First-principles data

TlLuGeS3 in P21/m by r2SCAN+rVV10 -> nearest neighbours (Ge–S) 2.34 Å, nearest neighbours (Lu–S) 2.64 Å, nearest neighbours (Tl–S) 3.10 Å
PuBrF6 in C2/m by r2SCAN+rVV10 -> nearest neighbours (Br–F) 1.99 Å, nearest neighbours (Pu–F) 2.00 Å